DFT results

RbNaMg2F6 (I4mm) by r2SCAN, of the electrons alone, at long wavelengths → refractive index 1.416, birefringence 0.001
LiCuMgS2 (lithium copper magnesium sulfide) (P3m1, #156) by r2SCAN, of the electrons alone → refractive index 2.345, birefringence 0.171
Sc2GaSe2F5 (I-4m2, #119) by r2SCAN, of the electrons alone, at long wavelengths → refractive index 1.936, birefringence 0.047
Ba-Ca-Sn compound BaCaSn (Pnma, #62) by r2SCAN, of the electrons alone, at long wavelengths → refractive index 3.760, birefringence 0.158